First-principles data

We ran hybrid DFT (HSE06) on the (11-20) surface of TiAuAl in P-6m2 (8.7 Å film) and found that its vacuum work function is 4.64 eV. When Ag2MnSnBr6 in R-3 is calculated with DFT-PBEsol, the electron effective mass m* is 1.02 m_e. When cadmium substituting for gallium (CdGa) (next to 4 As) in Ga8P3As3Sb2 in Amm2 (on 1 of 16 sublattice sites) is calculated with hybrid DFT (HSE06), the calculated largest gap near E_F is 0.883 eV and the calculated HOMO-LUMO energy gap ΔE_HL is 0.000 eV. When the (101) surface of Tl2PtCl4Br2 in I4/mmm (5.7 Å film) is calculated with hybrid DFT (HSE06), the average nearest-neighbour interatomic distance is 2.559 Å, the slab thickness d between the centres of the outermost atoms is 3.011 Å and the min. internuclear distance is 2.323 Å. We ran optB88-vdW on β-As2Te3 in R-3m and found that its calculated largest gap near E_F is 0.250 eV and its calculated HOMO-LUMO energy gap ΔE_HL is 0.250 eV. Experiment gives As2Te3 (amorphous) an optical gap of 0.82 eV (298 K, Tauc gap). When Bi substituting for Al (site 1 of 2) in D022 tantalum trialuminide in #139 (1 out of 27) is calculated with hybrid DFT (HSE06), the DOS within ~0.4 eV of E_F is 0.192 states/eV per atom. We ran hybrid DFT (HSE06) on ScTiIrNi in F-43m (remark: doubtful: it includes the strain energy of another functional's geometry) and found that its formation energy from the elements is -0.76 eV/atom. We ran SCAN+rVV10 on the (100) surface of MgCo2B2 in I4/mmm (6.9 Å film) and found that its vacuum work function is 4.55 eV. When Pd2SnP (010) in Pnma (9.2 Å thick film) is calculated with DFT-PBEsol, the DOS within ~0.2 eV of E_F is 0.515 states/eV per atom. When a (010) slab of ScZrZn2 (approximately 14 Å thick, {110} in cubic notation, with yttrium replacing the outermost scandium) is calculated with DFT (r2SCAN), the vacuum work function is 3.53 eV. We ran DFT (r2SCAN) on Sr2PtI (100) in P2_1/m (12.3 Å thick film) and found that its surface energy per unit area is 0.33 J/m2. We ran DFT (r2SCAN) on MgIrCoAl (110) in F-43m (16.8 Å thick film) (remark: doubtful) and found that its magnetic moment per atom is 0.16 Bohr magnetons per atom. We ran PET-MAD-S 1.6 (machine-learned potential) on the (110) surface of RuIr in I41/amd (9.4 Å film) and found that its surface energy per unit area is 3.14 J/m2. When Mg2SeS in Fmm2 is calculated with HSEsol, the calculated band gap E_g is 3.75 eV. We ran DFT-PBEsol on a (0001) film of MgAg3In3 (about 11 Å thick (on the ordered crystal's own axes)) and found that its a-axis lattice constant is 7.949 Å, its average nearest-neighbour interatomic distance is 2.857 Å and its vertical height h between the lowest and highest atoms is 9.390 Å. We ran DFT-PBEsol on ZrAgAl (001) in Cmcm (10.8 Å thick film) and found that its surface energy per unit area is 1.60 J/m2.